Calculations on CaIrRhO<sub>6</sub> in P312 with HSE06 hybrid DFT (remark: doubtful) yield a ΔH<sub>f</sub> of -1.2 eV per atom. Calculations on ZnAgIn<sub>2</sub>Al<sub>6</sub> in Amm2 with HSE06 hybrid DFT yield a ΔH<sub>f</sub> of 0.1 eV per atom. With r2SCAN meta-GGA, we obtain for Sc<sub>6</sub>RhP<sub>2</sub> in P-62m a ΔH<sub>f</sub> of -1.0 eV per atom. Calculations on RhPt in Pmmn with rSCAN yield a ΔH<sub>f</sub> of 0.0 eV per atom.